DFT results

CsSc16N16 (I-42m) / r2SCAN / volume per atom 13.7 Å^3/atom